Simulation summary

crystal & space group & method & m$_e$* (∥ ab) [m_e] & electron effective mass along [001] [m_e] \\
\hline
La₃CuSnSe₇ & P6₃ & r2SCAN+rVV10 & 1.1 & 0.49 \\